* InAs/AlGaSb (Al fraction 0.6875) heterojunction grown on In0.75Al0.25As(001): HSE06+SOC electron barrier from the first layer into the second 1.21 eV, hole barrier from the first layer into the second -0.405 eV, theoretical first layer's gap 0.316 eV, theoretical second layer's gap 1.13 eV
* C49 ZrSi2 (010) on cubic LiCl (100): r2SCAN+rVV10 (remark: this method failed a lab check: work of separation) work of separation 1.14 J/m²
* hexagonal Nb6SnC2P3 (No. 187), partner: Cu(111): DFT-r2SCAN work of adhesion to Cu(111) by r2SCAN 3.56 J/m², wetting ratio with Cu(111) by r2SCAN 1.13
* hexagonal MoSe2 (0001) on chalcopyrite CuBS2 (110): r2SCAN+rVV10 work of separation 0.280 J/m², shortest distance across 3.31 Å, interface dipole 0.0830 eV
* In0.375Ga0.625As0.75P0.25/In0.375Al0.3125Ga0.3125P heterojunction grown on GaAs(001): HSE06+SOC electron barrier from the first layer into the second 0.340 eV, hole barrier from the first layer into the second 0.660 eV, theoretical first layer's gap 1.10 eV, theoretical second layer's gap 2.10 eV
* cubic Rb2Se (110) deposited on cubic Cu3NbSe4 (110): r2SCAN+rVV10 with HSE06 band edges valence offset (film less substrate) 0.0481 eV, conduction offset (film less substrate) 0.530 eV
* cubic PbTe (100) deposited on orthorhombic Ba2ZnSb2 (010): r2SCAN+rVV10 with HSE06 band edges valence offset (film less substrate) -0.320 eV, conduction offset (film less substrate) -0.550 eV
* AlSe bilayer: r2SCAN+rVV10 normal stiffness 39.6 GPa/nm, shear stiffness 10.2 GPa/nm, gap between the layers' outermost nuclei 3.37 Å
* Im-3m Nb(110) on Fm-3m Cu(111): r2SCAN+rVV10 work of separation 3.83 J/m², shortest distance across 2.54 Å, contact potential -0.240 eV
* trigonal Ba2LaN2Br (No. 164): r2SCAN+rVV10 mass that the first step takes up as Mg 7.0 %
* body-centered cubic W (100) on β-TeO3 (12-32): r2SCAN+rVV10 with HSE06 band edges (remark: this method failed a lab check: a barrier's change between two metals on one substrate) electron barrier -0.0277 eV, hole barrier 3.17 eV
* cubic TiN (100) on B1 LiF (100): r2SCAN+rVV10 with HSE06 band edges (remark: this method failed a lab check: a barrier's change between two metals on one substrate) electron barrier 4.74 eV, hole barrier 7.11 eV
* P-31m BaSb2O6(10-12) on P63mc GaN(11-20): r2SCAN+rVV10 with HSE06 band edges valence offset (film less substrate) -2.60 eV, conduction offset (film less substrate) -0.939 eV
* cubic PbTe (100) on orthorhombic SrGd2O4 (001): r2SCAN+rVV10 work of separation 0.645 J/m², shortest distance across 2.35 Å, interface dipole 0.624 eV
* ZnS (Pbam): DFT-r2SCAN net magnetic moment 0.0 μB per atom
* α-CaF2 (111) deposited on rhombohedral YOF (01-12), coincidence cell 2: r2SCAN+rVV10 with HSE06 band edges valence offset (film less substrate) -2.42 eV, conduction offset (film less substrate) 0.415 eV
* face-centered cubic Al (100) on B1 NaH (100): r2SCAN+rVV10 with HSE06 band edges (remark: this method failed a lab check: a barrier's change between two metals on one substrate) electron barrier 2.68 eV, hole barrier 2.22 eV
* trigonal Y3Co2Te2 (No. 164): r2SCAN+rVV10 (remark: the magnetic order is undecided) largest atomic moment 1.71 μB, magnetisation 0.18 T, size of the spin polarisation at Fermi level 40 %, lead of parallel spins over the best other order 1 meV per magnetic atom
* cubic Na2S (110) on cubic Na2Se (110), coincidence cell 3: r2SCAN+rVV10 work of separation 0.948 J/m², shortest distance across 2.82 Å, interface dipole -0.121 eV
* monoclinic Ga2Ti2O7 (No. 10): DFT-r2SCAN net magnetic moment 0.0 μB per atom
* tetragonal Mo2N (001) on cubic SrS (100), coincidence cell 2: r2SCAN+rVV10 shortest distance across 2.64 Å, interface dipole 1.60 eV
* full-Heusler Co2FeAl (110) on orthorhombic LaGaO3 (001), coincidence cell 2: r2SCAN+rVV10 shortest distance across 1.86 Å, interface dipole 1.02 eV
* trigonal SiO2 (10-11) on orthorhombic ScAlN2 (010) [wurtzite (10-10)], coincidence cell 4: r2SCAN+rVV10 work of separation 1.86 J/m², shortest distance across 1.71 Å, interface dipole 1.64 eV
* InGaAs (In fraction 0.375)/AlAs heterojunction grown on In0.125Ga0.875As(001): HSE06+SOC electron barrier from the first layer into the second 0.483 eV, hole barrier from the first layer into the second 0.659 eV, theoretical first layer's gap 0.792 eV, theoretical second layer's gap 1.93 eV
* α-Co2Si (001) on t-ZrO2 (101), coincidence cell 3: r2SCAN+rVV10 (remark: this method failed a lab check: work of separation) work of separation 1.19 J/m²
* face-centered cubic Al (110) on hexagonal BeO (10-10): r2SCAN+rVV10 (remark: this method failed a lab check: work of separation) work of separation 0.666 J/m²
* cubic SrSe (100) deposited on tetragonal SrS2 (112), coincidence cell 2: r2SCAN+rVV10 with HSE06 band edges valence offset (film less substrate) -0.539 eV, conduction offset (film less substrate) 0.0254 eV
* cubic AlP (110) on tetragonal CuAlS2 (110), coincidence cell 2: r2SCAN+rVV10 work of separation 1.89 J/m², shortest distance across 2.23 Å, interface dipole -0.0534 eV
* tetragonal TaAs (103) on cubic VN (100): r2SCAN+rVV10 work of separation 1.23 J/m², shortest distance across 2.13 Å, contact potential 1.18 eV
* tetragonal YSi2 (001) on cubic TiCoSb (110): r2SCAN+rVV10 with HSE06 band edges (remark: this method failed a lab check: a barrier's change between two metals on one substrate) electron barrier 0.635 eV, hole barrier 0.765 eV
* Fm-3m HfN(100) on Pm-3m AuZn(110), fit 2: r2SCAN+rVV10 work of separation 2.13 J/m², shortest distance across 2.84 Å, contact potential -2.68 eV
* tetragonal ZnGa6GeP8 (No. 111): DFT-r2SCAN shear modulus 57 GPa, Young's modulus 141 GPa